Simulation summary

Calculations on $\mathrm{Cu_{i}}^{×}$ in orthorhombic SnPN$_3$ (Amm2) (30-atom host supercell) with r2SCAN meta-GGA yield a calculated widest band gap in the vicinity of the Fermi level of 2.065 eV and a calculated highest occupied to lowest unoccupied eigenvalue gap of 0.000 eV.
Calculations on MoSeTe (P63mc) with r2SCAN meta-GGA yield a harmonic average of the effective mass of holes over crystal directions of 0.989 m_0.
Calculations on Hf2Mo2SeTe7 (Pm) with rev-vdW-DF2 yield a calculated bandgap of 0.0 eV.
Calculations on β-Y$_2$Si$_2$O$_7$(110) (C2/m) (film 10.7 angstroms in thickness) with DFT (PBEsol) yield an EA of 2.1 eV.
With DFT (PBEsol), we obtain for trigonal Al$_2$InGa$_3$N$_6$ (P31m) a static k value of 10.
Calculations on monoclinic NbMoW$_2$S$_3$Se$_5$ (Pm) with DFT-LDA yield an atomic volume of 19 Å3/atom.
Calculations on orthorhombic Mn$_2$CoNiP$_2$ (Pmn2$_1$) with MACE-MPA-0 (machine-learned potential) (remark: without LO-TO splitting) yield a highest phonon wavenumber at q = 0 (without LO–TO splitting) of 404 cm⁻¹.
Calculations on a neutral Cu vacancy (next to 12 Cu) in Cu7Ni (Fm-3m) (32-atom cell, Ni-rich) with DFT (PBEsol) yield a defect formation energy of 1.2 eV.